S3 Se1 Sn1 Ti1, neutral Se monovacancy (V_Se) (next to 2 Sn and 1 Ti) in a sheet, 36-atom cell, from the pure elements by LDA (remark: doubtful: it includes the strain energy of another functional's geometry) -> defect formation energy 1.29 eV
Mg2 Pb1 S3(11-20) surface (space group P-3m1, #164), 9.5 Å film by HLE17 -> calculated lowest direct band-gap energy E_dir 1.569 eV
Sr4PSbCl2 (space group P2/m) by TM -> directionally averaged hole effective mass (harmonic mean) 0.507 m_0
Cu2 Mn1 Rb2 Te4, (110) slab, about 8 Å thick (on the ordered crystal's own axes) by PBEsol (remark: doubtful) -> work function Φ 4.20 eV
GST-124 (GeSb2Te4) (space group Pbam, #55), freestanding sheet, 1 layer by r2SCAN+rVV10 -> calculated lowest direct band-gap energy E_dir 1.055 eV
Cu2 In1 Mg1, (110) slab, about 11 Å thick by HSE06 -> calculated band gap 0.00 eV
Co4 Fe5(100) surface (space group I4/mmm, #139), 8.4 Å film by r2SCAN -> work function Φ 3.87 eV
Ti4MnIr (space group P4/mmm), (110) surface, 8.5 Å film by PBEsol -> work function Φ 4.27 eV
Cd1 Cs1 N3 O6 (space group R3, #146), neutral H interstitial (H_i), 33-atom cell by PBEsol (remark: doubtful) -> calculated width of the largest electronic gap close to E_F 1.572 eV
Os2 Sn1 W1 (space group P4/mmm, #123) by PBEsol -> length of lattice vector a 2.926 Å, c lattice constant 7.362 Å, crystal density 18.00 g/cm3, average nearest-neighbor distance 2.735 Å, average bond length from Sn to its 8 closest atoms 2.840 Å
AuBe5-type UPt5 by HSE06 (remark: doubtful: it includes the strain energy of another functional's geometry) -> formation enthalpy -0.68 eV atom⁻¹
Mg1 Sc3 Se8 Y3 (space group R-3m, #166), neutral Sc-on-Se antisite defect (Sc_Se) (5-fold site), 30-atom cell by BEEF-vdW -> DOS within ~0.4 eV of E_F 0.505 states/eV per atom